monoclinic HfO2 [P2_1/c], tungsten at an interstitial site (W_i), -1 charge state, S = 1/2, symmetry close to C1 by PBEsol on HSE06 geometries => net spin on all the Hf atoms 0.10 electrons, net spin on all the O atoms 0.29 electrons, net spin on all the W atoms 0.61 electrons